interstitial H close to the interface of Al2O3 on the In-terminated (001) surface of InP, 4.4 Å into the amorphous Al2O3 from interface 1, the upper cation-terminated (001) face of InP against Al2O3, bonded to 1 O at charge +1, bonded to 2 Al at charge -1, Fermi level at the VBM of InP, against H2 molecules by HSE (remark: one site in one model; not checked against measurements) -> formation energy (q = 0) 2.32 eV, formation energy (q = -1) 2.92 eV
(110) surface of zinc-blende ZnS with a H2S coverage of one per top Zn, one third of it dissociated into SH and H, etch step *Zn + *SH + HF(g) + H2O(g) → *Zn-F + H2O(g) + H2S(g) (HF turning SH into H2S, with H2O as the proton's relay), 1.22 nm² supercell by ωB97M-V//r²SCAN+rVV10 (remark: not checked against measurements; the reference surface relaxed to a lower form) -> co-adsorption energy of both molecules before reaction (negative if bound) -1.11 eV, energy of reaction at the most favorable site found, from isolated reactants to desorbed products 0.20 eV